1. silicon (100)-(2×1) with a single hydrogen on each dimer atom, etch step (*Si)2(*SiH)SiH + NH3(g) → (*Si)(*SiH)SiH(NH2) + *SiH (NH3 breaking the Si-Si back bond), surface area of 1.18 nm² per cell: rev-vdW-DF2//r2SCAN+rVV10 (remark: not checked against measurements) adsorption energy before reaction (negative if bound) -0.23 eV, reaction energy (from the separated reactants to the product) 0.31 eV
2. OH-covered amorphous SiO2 (4.1 nm⁻²), etch step (*O)3Si(OH) + HF(g) → (*O)2SiF(OH) + *OH (HF breaking the Si-O back bond, with a neighbouring group of the surface as the proton's relay), initial d(Si–O) = 1.60, 1.63, 1.64, 1.64 Å at one Si site, 1.45 nm² supercell: HSE06-D3(BJ)//r2SCAN+rVV10 (remark: not checked against measurements; one patch of a glass that a learned potential made; one site of one small amorphous model; the surface is metastable, as it has a lower form) adsorption energy before reaction (negative if bound) -0.56 eV